DFT results

According to r²SCAN+rVV10, one CH4 molecule in a-SiO₂ (guest at the saddle point in one glass model's migration bottleneck, inside a ring with 7 Si and 7 O members, centred 2.26 Å from the nearest atom before gas insertion, tightest contact H to O 2.13 Å) (remark: a learned potential made the glass) has a net charge of the molecule from Bader analysis of 0.00 e, a longest molecular bond length of 1.087 Å, a displacement of the most displaced atom of the amorphous host of 0.41 Å and a glass-network distortion energy ΔE_dist of 0.56 eV.